First-principles data

- m-hafnium oxide, lithium atom occupying a hafnium lattice site, defect charge -3, concentration 1e20 cm⁻³, carrier-phonon scattering not included: PBEsol (partly with r2SCAN force constants) + T-matrix and Boltzmann transport (remark: the same calculation in r2SCAN missed its lab check on dopants that give free carriers; the host's anharmonic force constants fit less well than usual; rough, as an atom is too loosely held to be harmonic) average phonon-defect relaxation rate 1/τ at 1.5 THz, mass mismatch only 0.94 ns⁻¹, average phonon-defect relaxation rate 1/τ at 2 THz, mass mismatch only 2.8 ns⁻¹, average phonon-defect relaxation rate 1/τ at 3 THz, mass mismatch only 14 ns⁻¹, average phonon-defect relaxation rate 1/τ at 4 THz, mass mismatch only 39 ns⁻¹, average phonon-defect relaxation rate 1/τ at 6 THz, mass mismatch only 52 ns⁻¹, average phonon-defect relaxation rate 1/τ at 8 THz, mass mismatch only 15 ns⁻¹